Computed values

formula & case & method & remark & result \\
\hline
W(CH3NCH2)(N(CH3)2) adsorbed on Si-terminated tetragonal WSi2(112) & - & rev-vdW-DF2 & this method missed its lab check & formation energy (against W(s), CH4(g), NH3(g) and H2(g)) 2.26 eV \\
O interstitial in amorphous In-Ga-Zn-O (In:Ga:Zn = 2:1:2) & at a site where it rests at charge 0 as a peroxide ion, with O bonded to Ga at 1.98 Å, In at 2.24 Å, and O bonded to Zn at 1.95 Å, Zn at 1.99 Å, Fermi level at the conduction band minimum, against ½O2 & HISS & a learned potential made the glass; not checked against measurements, and a related check on crystals missed; one site in one model & formation energy (charge 0) 0.72 eV; formation energy (charge -2) -1.77 eV \\